Calculated properties

SrH2 [I4/mmm] by HSE06 → theoretical bandgap 1.65 eV
Cs₂PdI₂Cl₄ [I4/mmm, No. 139] by HSE06 → theoretical bandgap 1.68 eV
intermetallic Au₅Cd [R32, No. 155] by r2SCAN → theoretical bandgap 0.00 eV
sodium indium titanium oxide NaInTi₂O₆ [Pmc2₁, No. 26] by r2SCAN → theoretical bandgap 3.20 eV
thorium iridium antimonide ThIrSb [P6₃mc, No. 186] by HSE06 → theoretical bandgap 0.00 eV
NbSe₂I₂ [P1̄, No. 2] by HSE06 → theoretical bandgap 1.78 eV
sodium barium oxide NaBa₂O [Cmme, No. 67] by HSE06 → theoretical bandgap 0.00 eV
manganese cobalt copper germanide MnCoCuGe₂ [Pmma, No. 51] by r2SCAN → theoretical bandgap 0.00 eV